MoO(OH)Br2* dissociation to MoO2Br2* + H* at the (110) surface of molybdenum by RPBE//rev-vdW-DF2 (remark: this method puts whole depositions too far uphill) => reaction energy relative to isolated adsorbed species, without coadsorbate interactions -1.04 eV
the reaction CH3N(C)CHCN(CH2)CH3* → CH3N(C)CHCN(CH)CH3* + H* on Co(0001) by optB88-vdW//rev-vdW-DF2 (remark: not checked against measurements) => reaction energy relative to isolated adsorbed species, without coadsorbate interactions -0.14 eV